DFT results

- HfPtCuIn (F-43m), (110) surface, 4.6 Å film: HSEsol+SOC density of states within about 0.2 eV of the Fermi level 0.526 states/eV per atom
- NbMo4SSe9 (Cm), 2D slab, number of layers: 1: HSE06+D3(BJ) density of states within about 0.2 eV of the Fermi level 0.340 states/eV per atom